CH₃OH adsorbed on the Rh(111) surface precovered with 6.0 × 10^14 Cl atoms/cm², 1.01 nm² surface supercell by rev-vdW-DF2 -> shortest bond from adsorbate O to surface Rh 2.22 Å, longest C-H bond length within the adsorbate 1.10 Å, C-O bond length within the adsorbate 1.45 Å, O-H bond length within the adsorbate 0.98 Å